Simulation summary

bare tetragonal SrTiO3(001), SrO-ended, ordered monolayer of the carboxylic acid C7H6O2 (R-COOH → RCOO* + H*, R = phenyl, H* on a surface anion), 3.3 molecules per nm², 1 per cell by r2SCAN+rVV10 on rev-vdW-DF2 geometries (remark: not checked against measurements) => grafting energy per molecule from the vapour onto the ungrafted surface (favourable when negative) -2.73 eV
diffusion of Ti along the Σ11 (113)[1-10] symmetric tilt GB in fcc Cu by RPBE (remark: the same calculation in r2SCAN missed its lab check) => activation energy Q for diffusion parallel to [1-10], incl. any defect formation 1.19 eV, activation energy Q for diffusion parallel to [33-2], incl. any defect formation 1.55 eV, activation energy difference relative to bulk diffusion, along the easiest direction -0.43 eV, activation energy of the triple product sδD_gb minus that of bulk diffusion (easiest direction) -0.56 eV
wurtzite AlN(0001) film sandwiched between Ti-terminated TiN(111) electrodes under short-circuit conditions, 8 cation planes thick, rock-salt TiN strained to fit the film, abrupt single-domain model, with 1/3 N removed for each outermost cation at its top interface, at the bottom electrode by r2SCAN+rVV10 (remark: this method missed its lab check; sensitive to spin; includes any change in the interface's bonding) => change in electron barrier height on polarisation reversal (pointing away from the electrode minus towards it) -0.36 eV, screening length λ_eff -0.012 Å
(2×1)-reconstructed Ge(100) carrying one H on every dimer atom, etch step (*Ge)GeBr3 + Br(g) → *Ge• + GeBr4(g) (Br• breaking the last Ge-Ge back bond; once the site has reacted with 2 HBr), 1.28 nm² cell by RPBE//r2SCAN+rVV10 (remark: not checked against measurements; a structure isn't fully relaxed; without the halogen atom's spin-orbit coupling) => energy change of reaction, separated reactants to products after desorption -2.13 eV
amorphous Ga2O3, O atom (neighbours Ga at 1.78 Å (which has 4 O), Ga at 1.81 Å (4 O); 3.04 Å from the defect) at an O vacancy with one H 2.5 Å away (charge -1; as H on metal; the missing O was bonded to 3 Ga; the metals nearest to the vacant site are Ga at 1.1 Å, Ga at 1.6 Å, Ga at 2.5 Å, Ga at 3.1 Å and Ga at 3.4 Å) by HSE06 on r2SCAN geometries (remark: such values missed their lab check; a learned potential made the glass; metals trap two of the electrons; the sign means little, as η is near 1) => C_Q(¹⁷O) 5.46 MHz, electric field gradient asymmetry parameter 0.97
gaseous GaF2(NH2), name: amidodifluorogallium by binary-encounter-Bethe (BEB) theory on G0W0 levels//ωB97X-D3(BJ) (remark: this method missed its lab check) => peak value of the total electron ionisation cross-section Q_ion 7.66 Å²
Sc(Me-amd)Cp2 adsorbed on Al/Sc-terminated Al3Sc(111) precovered with 6.9 CH3 per nm², 2.03 nm² cell, Me-amd: N,N'-dimethylacetamidinate by rev-vdW-DF2 => Sc–N bond distance in the adsorbate 2.19 Å, maximum C–N bond distance in the adsorbate 1.44 Å, maximum Sc–C bond distance in the adsorbate 2.59 Å, longest C–C bond in the adsorbed species 1.51 Å
amorphous In-Zn mixed oxide with a molar In-to-Zn ratio of 1:2, 48 Zn atoms, defect-free, quenched sample 5 by r2SCAN (remark: not checked against measurements; a learned potential made the glass) => mean Zn 1s core-level binding-energy shift in the initial-state approximation for the 42 sites bonded to 4 O, with respect to the mean of all Zn sites 0.01 eV, mean Zn 1s core-level binding-energy shift in the initial-state approximation for the 6 sites bonded to 5 O, with respect to the mean of all Zn sites -0.04 eV
GaN(10-10) slab with a single H adsorbed on every top-layer N and a single NH2 on every top-layer Ga, band of the wag of NH2 bonded to Ga (mixed with the rock of NH2 bonded to Ga; the higher in wavenumber of 2 such; one mode per cell) at the reacting site after the step N-H* + HfCl4 → N-HfCl3* + HCl, 1.0 nm² cell by rev-vdW-DF2 (remark: not checked against measurements; the product may have lower forms) => integrated IR absorption intensity per cell, polarised along the surface normal 1.7 km/mol
(101)-oriented alpha-cristobalite SiO2 with a silanol number of 4.9 OH/nm2 (all single silanols), reaction O-SiHCl2* + OH → O-SiCl2* + H2O (hydrogen abstraction by a radical; following O-H* + SiHCl3 → O-SiHCl2* + HCl; the grafted Si is bonded to one O of the surface), 1.63 nm² cell by r2SCAN+rVV10 => zero-point contribution to the reaction energy, with reactants and products each at infinite separation 0.09 eV
amorphous In-Ga-Zn-O (In:Ga:Zn = 1:2:1), nearest metal to an H on metal at an O vacancy holding one H (charge +1) by HSE06 ΔSCF on r2SCAN geometries (remark: not checked against measurements; a learned potential made the glass; without the cell's charged background, about 0.2 eV higher per unit of positive charge; some sites include a lasting rearrangement of the glass) => Ga 2p core-level shift (CLS) averaged over 18 Ga sites and referenced to the mean Ga binding energy in the defect-free film 0.06 eV, ΔEB(Ga 2p) relative to the Ga average in the defect-free film (minimum of 18 Ga sites) -0.37 eV, Ga 2p core-level shift (CLS) from the mean Ga 2p BE of the defect-free film, maximum across the 18 sites that are Ga 0.40 eV, Ga 2p XPS binding energy shift from the gallium average of the defect-free film, mean of the 15 sites coordinated to 3 O and 1 H 0.07 eV, Ga 2p XPS binding energy shift from the gallium average of the defect-free film, mean of the 3 sites coordinated to 4 O and 1 H -0.01 eV, Zn 2p core-level shift (CLS) averaged over 4 Zn sites and referenced to the mean Zn binding energy in the defect-free film 0.17 eV
monoclinic ZrO2 (P21/c), Pd on Zr's site, net spin 0 μB at charge 0 and 1 μB at charge -1 by HISS (remark: such values missed their lab check) => vertical emission energy for recombination of a conduction band electron with the defect in charge state 0 2.14 eV, vertical absorption energy for exciting an electron from the defect at charge -1 to the conduction band 4.87 eV
a free-standing (100) film of 8 cation layers cut from tetragonal (P42/nmc) Hf0.5Zr0.5O2, indexed on a 3.6 × 3.6 × 5.2 Å cell, Hf and Zr in alternate planes, with 1 HF taken up on each face per 37 Å² cell by r2SCAN+rVV10 (remark: not checked against measurements; the bare film is only metastable; it may have no barrier to the lower form; sensitive to the arrangement of H; only metastable) => ionization energy shift with respect to the bare film (referenced to the bulk band edge, average of both faces) 0.41 eV
HfBr4_ad + H_ad → HfBr3_ad + HBr_ad on HfSi(210) (Si-terminated, b < c < a) by rev-vdW-DF2 (remark: the saddle is only one stage's, and another may be higher; DFT didn't follow the whole path) => breaking Hf-Br bond distance at the TS 2.57 Å, d(Br–H) at the transition state for the incipient bond 2.54 Å, rigid-slab imaginary frequency at the first-order saddle point, given as a positive number 139 cm-1, q_Bader(ads) at the TS -0.20 e, zero-point energy correction to the forward activation energy -0.01 eV
amorphous In-Ga-Zn-O (In:Ga:Zn = 2:1:3), O atom (of a hydroxyl; neighbours Zn at 1.94 Å (which has 5 O), Zn at 1.97 Å (5 O); H at 0.966 Å; 0.97 Å from the defect) at interstitial H (charge -1; as a hydroxyl; nearest metals Zn at 2.3 Å, Zn at 2.4 Å, Ga at 2.7 Å, Zn at 2.9 Å and Ga at 3.0 Å) by HSE06 ΔSCF on r2SCAN geometries (remark: a learned potential made the glass; it may ionize in a larger cell; metals trap two of the electrons, and in HSE06 such forms are almost never as stable as charge +1; without the cell's charged background, about 0.2 eV higher per unit of positive charge) => O 1s core-level shift (CLS) from the mean O binding energy in the pristine film 0.56 eV
IrO2 (P42/mnm), Ar trapped at a vacancy of Ir by r2SCAN (remark: not checked against measurements) => log₁₀ cv for 50% Ar trapping at 100 °C (cv in vacancies per host atom) -61.8, log₁₀ cv for 50% Ar trapping at 400 °C (cv in vacancies per host atom) -34.6, log₁₀ cv for 50% Ar trapping at 800 °C (cv in vacancies per host atom) -22.0